AgCaGaSr in Amm2, orthorhombic by r2SCAN -> volume 29.1 Å³/atom